First-principles data

Formula	Symmetry	System	Functional	Remark	Result
iron	Im-3m, No. 229	decohesion at a (100) layer of antimony atoms substituting for iron, 3.22 Sb per nm² or 1 per 4 primitive cells of the plane, neutral cell, cut between atomic planes 1.39 Å apart	r²SCAN on rescaled PBEsol geometries	not checked against measurements	relaxed W_sep (total for the two surfaces) 3.71 J/m^2
TS for gas-phase protolytic ligand exchange between TiI4 and CH3C(O)OH forming Ti(CH3C(O)O)I3 with release of HI	-	singlet path	ωB97X-D3(BJ)	-	absolute value of the imaginary frequency 116 cm^-1; total Hirshfeld charge of the reactant 1 fragment 0.01 e